{"compound": "ThCr2Si2-type ScCo2Si2", "method": "DFT (r2SCAN)", "ρ [g/cm^3]": 5.43, "cohesive energy [eV per atom]": 5.28, "electronic density of states at the Fermi level N(EF) [per eV per atom]": 0.42}
{"compound": "Ca2FeNbO6", "space_group": "#146", "method": "PBE+U", "maximum atomic magnetic moment μ_max [Bohr magnetons]": 3.86, "volume magnetization μ0M [T]": 0.00, "ferromagnetic stabilization energy relative to the lowest competing magnetic order [meV per magnetic atom]": -18}